We ran r2SCAN+rVV10 on the reaction N-H* + Pt(MeCp)Me3 → N-Pt(MeCp)Me2* + CH4 (first ligand exchange) on NH<sub>2</sub>/NH-terminated β-Si<sub>3</sub>N<sub>4</sub>(0001) (6.0 and 6.0 nm⁻², respectively) (simulation box cross-sectional area: 1.50 nm2) and found that its length of the newly formed Pt–N bond in the product is 2.05 angstrom.